DFT results

r²SCAN+rVV10 run on a free-standing (100) film of 6 cation layers cut from monoclinic (P21/c) Hf0.5Zr0.5O2, Hf and Zr in alternate planes, with 1 × (O replaced by 2 F) on each face per 27 Å² cell (remark: not checked against measurements) finished: absolute difference in E_vac between the top and bottom surfaces = 0.01 eV
LDA on r²SCAN+rVV10 geometries run on a free-standing (110) film of 4 cation layers cut from rutile (P42/mnm) GeO2, 2×1 cell, with 4 HF taken up on each face per 36 Å² cell (remark: not checked against measurements; some molecules are loosely bound and turn easily; sensitive to the arrangement of H) finished: absolute difference in E_vac between the top and bottom surfaces = 0.01 eV
LDA on r²SCAN+rVV10 geometries run on nonpolar o-phase (Pbcn) HfO2 (011) film with 8 layers of metal ions and vacuum on both sides, orientation given for a 4.9 × 5.7 × 5.2 Å bulk cell, each surface carrying 3 adsorbed H2O per 38 Å² (remark: not checked against measurements; sensitive to the arrangement of H) finished: absolute difference in E_vac between the top and bottom surfaces = 0.01 eV